Calculated properties

Within r2SCAN+rVV10, the etch step *InF3 + *O + HF(g) + H2O(g) → *InF3-F + *O-H + H2O(g) (HF splitting its H-F bond over InF3 and O, with H2O as the proton's relay) on bixbyite In2O3(111) fluorinated to 10.1 F nm⁻² (at a site with one In that starts bonded to O at 2.09, O at 2.17, O at 2.29, F at 2.11, F at 2.16 and F at 2.24 Å, 1.78 nm² cell) (remark: a surface atom is also pulled from its site; the surface has many forms, and lower ones may exist) is found to have a length of the new In-F bond in the product of 1.98 Å and a length of the new O-H bond in the product of 1.00 Å.